Simulation summary

At the r²SCAN+rVV10 level, a shorted capacitor of polar (Pca21) Hf0.5Zr0.5O2 (001) between Ti-ended TiN(111) electrodes (8 cation planes thick, ordered alloy, rock-salt TiN strained to fit the film, abrupt single-domain model, polarization counted from cubic fluorite, with 1 O added for each outermost cation at its top interface, polarized toward the top interface, at the interface that the polarization points toward) (remark: not checked against measurements; the film reconstructed here) shows an area-normalised count of contacts from film oxygen to electrode titanium of 30.3 per nm², a minimum d(O–Ti) across the interface (film O, electrode Ti) of 1.92 angstrom, an average O(film)–Ti(electrode) bond length of 2.12 angstrom, an area-normalised count of contacts from film zirconium to electrode titanium of 13.9 per nm², a minimum d(Zr–Ti) across the interface (film Zr, electrode Ti) of 2.86 angstrom and an average Zr(film)–Ti(electrode) bond length of 3.44 angstrom.